Calculated properties

NpOSe (P4/nmm) by r2SCAN+SOC (remark: doubtful) => electronic density of states near the Fermi level (within about 0.4 eV) 0.435 states/eV per atom
Ti$_3$Ir (No. 225), neutral iridium-site vacancy, 32-atom cell, Ir-rich by r2SCAN+rVV10 => E$_{form}$ 5.52 eV
La$_2$ScPt$_4$Ga$_3$ (No. 115), neutral antisite gallium on the platinum sublattice (site 2 of 3), 30-atom cell by DFT-PBEsol => electronic density of states near the Fermi level (within about 0.4 eV) 0.660 states/eV per atom
Ta$_5$Cu (1 1 0) surface (No. 12), 12.8 Å film by DFT (r2SCAN) => calculated band gap E$_g$ 0.00 eV
PtSi$_2$ (1 0 0) surface (No. 58), 11.3 Å film by hybrid DFT (HSE06) (remark: doubtful: it includes the strain energy of another functional's geometry) => surface energy γ 2.13 J/m²
GaAl$_5$GeBN$_8$ (No. 42), far pair by rSCAN (remark: doubtful: it includes the strain energy of another functional's geometry) => pair interaction energy (negative = attractive) -0.948 eV
Sr$_2$CdO$_3$ (No. 71) by MACE-MPA-0 (machine-learned potential) => V/N 16.9 A^3/atom
TiHf$_4$NbC$_6$ (No. 156), neutral carbon-site vacancy (site 4 of 6), 48-atom cell by TASK => electronic density of states near the Fermi level (within about 0.4 eV) 0.183 states/eV per atom
SnGe (No. 160), antimony incorporated on the tin sublattice (site 1 of 4), 1 in 16 by r2SCAN+SOC => electronic density of states near the Fermi level (within about 0.4 eV) 0.148 states/eV per atom
Cd$_2$HgZnSe$_4$ (No. 38), neutral selenium-site vacancy (next to 2 Cd and 2 Zn), 32-atom cell, from the pure elements by DFT-PBEsol => E$_{form}$ 2.84 eV
HfZr$_6$In (No. 187) by DFT (r2SCAN) => length of lattice vector a 6.405 angstrom, c-axis length 5.158 angstrom
MnAl$_2$Ge, (001) slab, about 8 Å thick (on the ordered crystal's own axes), with Tl for the outermost Al by PBEsol+DMFT => largest screened d-shell local moment in the paramagnetic phase 2.496 Bohr magnetons, largest instantaneous d-shell magnetic moment 2.885 Bohr magnetons
Ti$_2$ZrMoSe$_8$ (No. 12), 2D form, 2 layers by r2SCAN+rVV10 => energy of cleavage 0.37 J/m²
BiSBr (No. 11), 2D form, 2 layers by r2SCAN+D3(BJ) => electron affinity χ 4.84 eV
RbSnBi (P63mc), neutral Rb vacancy, 24-atom cell, from the pure elements by AM05 (remark: doubtful: it includes the strain energy of another functional's geometry) => E$_{form}$ 1.39 eV
Hg$_2$SeTe (1 0 0) surface (No. 31), 13.4 Å film by DFT-PBEsol => surface energy γ 0.21 J/m²